Computed values

RPBE//r²SCAN+rVV10 predicts that the removal of one surface atom as NH3(g) on HCl-dosed β-Si$_3$N$_4$(10-10) with 4.5 nm⁻² NH$_2$ and 4.5 nm⁻² NH, at HCl coverage 3.0 nm⁻² (1.32 nm² cell) (remark: not checked against measurements; an upper bound) has a removal energy of the most easily removed site found, with surface species providing any ligands of 0.99 eV.
r²SCAN+rVV10 gives the removal of one surface atom as SiF2(g) on F-terminated Si(111) (one F per top Si atom) with 3.5 F per nm² additionally adsorbed (1.15 nm² cell) (remark: not checked against measurements; a rebuilt layer, which a real surface needn't reach; an upper bound) a removal energy of the most easily removed site found, with surface species providing any ligands of 2.36 eV.